Calculated properties

With r²SCAN, we obtain for tetragonal ScMn2B2 (I4/mmm) a net spin moment of 0.0 μB per atom.
Calculations on rhombohedral Bi (R-3m) with r²SCAN yield a net spin moment of 0.0 μB per atom.
Calculations on chalcopyrite MgSiAs2 (I-42d) with r²SCAN0 yield a net spin moment of 0.0 μB per atom.
With r²SCAN, we obtain for hR24-tungsten triboride a net spin moment of 0.0 μB per atom.
With r²SCAN+U, we obtain for orthorhombic TiV2O4 (Imma) a net spin moment of 0.4 μB per atom.
Calculations on hexagonal ScMn6Si6 (P6/mmm) with r²SCAN yield a net spin moment of 0.0 μB per atom.
With r²SCAN+U, we obtain for monoclinic Ti2TaO6 (C2/m) a net spin moment of 0.0 μB per atom.
With r²SCAN, we obtain for tetragonal ZrNi2ZnAl4 (I4/mmm) a net spin moment of 0.0 μB per atom.
Calculations on Ag2ZnSiSe4 (I-4) with r²SCAN yield a net spin moment of 0.0 μB per atom.
Calculations on orthorhombic Hg2PI (Pnma) with HSE06+D3 yield a net spin moment of 0.0 μB per atom.
With r²SCAN+rVV10, we obtain for monoclinic Na2PdP2O7 (C2/c) a net spin moment of 0.0 μB per atom.
With r²SCAN, we obtain for orthorhombic Y2AuS (Cmcm) a net spin moment of 0.0 μB per atom.
With r²SCAN, we obtain for tetragonal VMnGa5 (P4/mbm) a net spin moment of 0.0 μB per atom.
With r²SCAN, we obtain for monoclinic BaPt2P3 (P21/c) a net spin moment of 0.0 μB per atom.
With HSE06, we obtain for tetragonal RbSr2Nb3O10 (P4/mmm) a net spin moment of 0.0 μB per atom.
With r²SCAN, we obtain for orthorhombic Tb5GeSi2 (Cmcm) (remark: 4f moments left out) a net spin moment of 0.0 μB per atom.
With r²SCAN, we obtain for orthorhombic Hf4BN2 (Cmcm) a net spin moment of 0.0 μB per atom.
Calculations on orthorhombic MgPd8Sn2 (Immm) with r²SCAN yield a net spin moment of 0.0 μB per atom.
With r²SCAN, we obtain for trigonal Mn2Co3Al (P-3m1) (remark: the magnetic order is undecided) a net spin moment of 1.3 μB per atom.
With r²SCAN+rVV10, we obtain for orthorhombic Li2MgH4 (Pbam) a net spin moment of 0.0 μB per atom.
With r²SCAN, we obtain for Rb3Ir2H9 (P63/mmc) a net spin moment of 0.0 μB per atom.
With r²SCAN, we obtain for AuGaO2 (R-3m) a net spin moment of 0.0 μB per atom.
Calculations on rhombohedral Pb3SnTe4 (R-3m) with r²SCAN+rVV10 yield a net spin moment of 0.0 μB per atom.
Calculations on orthorhombic BaSc2Te4 (Pnma) with r²SCAN+rVV10 yield a net spin moment of 0.0 μB per atom.